{"compound": "orthorhombic BaAg2SnS4", "space_group": "I222", "system": "(010) face, 10.7 Å film", "method": "WC", "remark": "doubtful: it includes the strain energy of another functional's geometry", "surface energy γ [J m-2]": 0.29}
{"compound": "trigonal GaBP2", "space_group": "P3m1", "system": "(11-20) face, 7.0 Å film", "method": "SCAN", "remark": "doubtful: it includes the strain energy of another functional's geometry", "surface energy γ [J m-2]": 0.55}
{"compound": "orthorhombic PtSi", "space_group": "Pnma", "system": "(100) face, 11.1 Å film", "method": "GGA-PBE", "remark": "doubtful: it includes the strain energy of another functional's geometry", "surface energy γ [J m-2]": 1.42}
{"compound": "rock-salt CaO", "space_group": "Fm-3m", "system": "(001) surface, 14.5 Å film", "method": "MACE-MPA-0 (machine-learned potential)", "surface energy γ [J m-2]": 0.68, "measured": "CaO (Fm-3m): mean surface energy = 1.31 J/m² (heat of solution)"}
{"compound": "orthorhombic TiVSi2", "space_group": "Cmmm", "system": "(010) face, 8.4 Å film", "method": "GGA-PBEsol", "surface energy γ [J m-2]": 1.52}
{"compound": "tetragonal CoIrSi4", "space_group": "P4/mmm", "system": "(101) face, 12.8 Å film", "method": "GGA-PBE", "surface energy γ [J m-2]": 1.09}
{"compound": "trigonal GaAl2As3", "space_group": "P3m1", "system": "(11-20) face, 6.0 Å film", "method": "GGA-PBEsol", "surface energy γ [J m-2]": 0.81}
{"compound": "tetragonal Cu2As", "space_group": "P4/nmm", "system": "(100) face, 9.4 Å film", "method": "GGA-PBEsol", "surface energy γ [J m-2]": 0.98}